Simulation summary

Crystal, System, Functional, Remark, Number of back bonds broken in the simulation cell
HCl-treated amorphous HfO2 with 3.3 HCl/nm² adsorbed on a surface that started with 6.7 OH/nm², in-plane supercell area: 1.20 nm2, r²SCAN+rVV10, "a rebuilt layer, which a real surface needn't reach; one patch of a glass that a learned potential made", 2